We ran DFT-HSE06 on neutral sulfur on the selenium site (SSe) in SrGa2S2Se2 (space group Cccm, #66) (relative to the pure elements, supercell of 42 atoms) and found that its formation energy is -0.18 eV.
We ran DFT-PBEsol on a neutral manganese-site vacancy (VMn) (site 1 of 2) in Mn2Fe9Co5 (space group P4/mmm, #123) (supercell of 32 atoms) and found that its density of states within about 0.4 eV of the Fermi energy is 0.891 states/eV per atom, its spin polarisation in the vicinity of the Fermi level is -4.24 %, its total spin moment ms of the cell is 66.28 μB and its highest spin moment of any atom is 2.654 μB.
When a two-dimensional (2D) nanosheet of ZrP2O6F2 (space group P-3m1, #164) (2-layer-thick film) is calculated with DFT (LDA), the ionization potential (IP) is 8.21 eV.
We ran DFT-r2SCAN on an aluminum substitutional on gallium (AlGa) (site 3 of 4) in Mg2ZnGa9 (space group P4/mmm, #123) (1 out of 18) (remark: doubtful: the cells may differ in a second way, such as a distortion that only some of them made, so their differences needn't come from the stated change) and found that its substitution energy E_sub is 0.08 eV.
We ran r2SCAN+D3(BJ)-ATM on SrHI (strontium hydride iodide) (space group P4/nmm, #129) and found that its theoretical bandgap is 3.76 eV.
When Al substituting for Co (6-fold site) in Zr4Co7Ge6 (space group Im-3m) (1 in 14) is calculated with MACE-MPA-0 (machine-learned potential), the substitution energy E_sub is 1.39 eV.
When Y3IrAl3SnGe (space group P3, #143) is calculated with DFT (LDA), the density of states within about 0.4 eV of the Fermi energy is 0.299 states/eV per atom.
When CrCoPt2 (space group I4/mmm, #139) is calculated with DFT-r2SCAN (remark: not the ground state), the density of states within about 0.2 eV of the Fermi energy is 0.690 states/eV per atom, the ⟨vF⟩ is 3.319 10⁵ m/s, the spin polarisation in the vicinity of the Fermi level is 10.71 % and the highest spin moment of any atom is 2.682 μB.
We ran DFT-PBEsol on a mercury substitutional on silver (HgAg) in AgCu2AuSn2 (space group C2/c, #15) (1 out of 6) and found that its density of states within about 0.4 eV of the Fermi energy is 0.333 states/eV per atom.
When a rhodium substitutional on platinum (RhPt) in orthorhombic platinum silicide (space group Pnma, #62) (25% Rh substitution) is calculated with DFT-PBEsol, the density of states within about 0.4 eV of the Fermi energy is 0.227 states/eV per atom.
When Zr5NbPt2 (space group P-4m2, #115) is calculated with DFT-PBEsol, the density of states within about 0.4 eV of the Fermi energy is 0.971 states/eV per atom.
We ran DFT-HSE06 on the (11-20) surface plane of InSnBi (space group P3m1, #156) (film thickness 5.1 Å) (remark: doubtful) and found that its work function Φ is 3.73 eV.
We ran PBEsol+SOC on N substituting for O (site 2 of 3) in UCd2O5 (space group C2/c) (1 in 20) and found that its total spin moment ms of the cell is 0.990 μB, its highest spin moment of any atom is 0.444 μB and its largest orbital moment magnitude on any atom is 0.109 μB.
When a neutral boron-site vacancy (VB) in SnB2TiO6 (space group R-3, #148) (supercell of 40 atoms) is calculated with DFT-r2SCAN, the mean radial displacement of the defect's first coordination shell (positive outward) is 0.393 Å and the maximum change in position of a host atom is 0.620 Å.
When the (100) surface plane of Ba3Pd7In2 (space group C2/m, #12) (film thickness 14.0 Å) is calculated with DFT-PBEsol, the density of states within about 0.2 eV of the Fermi energy is 0.483 states/eV per atom.
We ran AM05 on the (100) surface plane of Pt4Ni3Sn (space group I4/mmm, #139) (film thickness 7.8 Å) and found that its theoretical bandgap is 0.00 eV.